When trigonal CaPd6Bi2 (space group P-3m1) is calculated with DFT (r2SCAN), the unscreened Drude plasma energy is 4.97 eV, the smallest principal Drude plasma energy ħω_p is 4.33 eV, the position of the lowest plasmon resonance is 11.04 eV, the LSPR quality factor −ε′/ε″ (λ = 633 nm) is 0.40, the total solar absorptance of an opaque surface is 39 % and the luminous transmittance of a 10 nm thick film is 32 %.